{"compound": "ScCoZn intermetallic", "space_group": "No. 74", "method": "DFT (r2SCAN)", "bulk modulus [GPa]": 111}
{"compound": "Mg₃Cu₈Sn intermetallic", "space_group": "No. 160", "method": "DFT (r2SCAN)", "bulk modulus [GPa]": 110}
{"compound": "Sr₃MnO₅ (strontium manganese oxide)", "space_group": "No. 140", "method": "r2SCAN+U", "bulk modulus [GPa]": 90}
{"compound": "Ca₃YV₄O₁₂ (calcium yttrium vanadium oxide)", "space_group": "No. 6", "method": "r2SCAN+U", "bulk modulus [GPa]": 194}
{"compound": "Zr₄AgIn₅ intermetallic", "space_group": "No. 123", "method": "DFT (r2SCAN)", "bulk modulus [GPa]": 97}
{"compound": "NbNiCuZn", "space_group": "P4mm", "method": "DFT (r2SCAN)", "bulk modulus [GPa]": 168}
{"compound": "BaAu2As4", "space_group": "Fddd", "method": "r2SCAN+rVV10", "bulk modulus [GPa]": 45}
{"compound": "Ti₂N₂S", "space_group": "No. 194", "method": "DFT (r2SCAN)", "bulk modulus [GPa]": 182}
{"compound": "Eu₄OCl₆", "space_group": "No. 186", "method": "r2SCAN+rVV10", "bulk modulus [GPa]": 44}
{"compound": "Ca₃Rh₄Si₄ (calcium rhodium silicide)", "space_group": "No. 217", "method": "DFT (r2SCAN)", "bulk modulus [GPa]": 122}
{"compound": "Rb2ThF6", "space_group": "P-62m", "method": "DFT (r2SCAN)", "bulk modulus [GPa]": 47}
{"compound": "Zr₂NbB₆ (zirconium niobium boride)", "space_group": "No. 191", "method": "DFT (r2SCAN)", "bulk modulus [GPa]": 259}
{"compound": "La₂Ni₄AlSi (lanthanum nickel aluminum silicide)", "space_group": "No. 164", "method": "DFT (r2SCAN)", "bulk modulus [GPa]": 100}
{"compound": "Cu₅Ge₂S₇", "space_group": "No. 5", "method": "DFT (r2SCAN)", "bulk modulus [GPa]": 85}
{"compound": "Ho₂Te₃ (holmium telluride)", "space_group": "No. 70", "method": "r2SCAN+rVV10", "bulk modulus [GPa]": 37}
{"compound": "C₈H₁₀K₄O₁₃", "space_group": "No. 5", "method": "r2SCAN+rVV10", "bulk modulus [GPa]": 29}